Simulation summary

Within r2SCAN, an O atom (bonded to 1 In, 1 Ga and 2 Zn; 3.18 Å from the defect) at an O vacancy holding two H (charge +2; as one H on metal and a hydroxyl; the missing O was bonded to 2 In and 2 Zn; nearest metals Zn at 1.7 Å, Zn at 1.9 Å, In at 2.9 Å, In at 3.4 Å and Ga at 3.5 Å) in amorphous InGaZnO<sub>4</sub> cooled from the melt at 270 K/ps (remark: not checked against measurements; a learned potential made the glass; includes a lasting rearrangement of the glass; without the cell's charged background, about 0.2 eV higher per unit of positive charge; with the core hole its sign may differ) is found to have an initial-state O 1s core-level shift (CLS) from the mean O binding energy in the defect-free film of 0.36 eV and a defect-induced initial-state shift in the O 1s binding energy of the same atom of 0.09 eV.